Simulation summary

compound; space group; case; theory; remark; substitution energy E_sub [eV]
cubic BaZrO3; -; Y dopant on a Ba site (Y_Ba), substitution level 1/8; DFT-LDA; doubtful: it includes the strain energy of another functional's geometry; 1.17
TiNb4C4; I4/m; Si substituting for C, 1 in 16; HSE06 hybrid DFT; -; 3.35